amorphous Ta₀.₅₆Ti₀.₄₄Ox was studied in r2SCAN+rVV10 (remark: a learned potential made the glass), where its k_min(300 K) in the Cahill-Pohl model equals 0.87 W/mK, its Cahill–Pohl κ_min in the high-temperature limit equals 0.95 W/mK, its longitudinal speed of sound equals 4.46 km/s and its transverse acoustic velocity equals 2.46 km/s.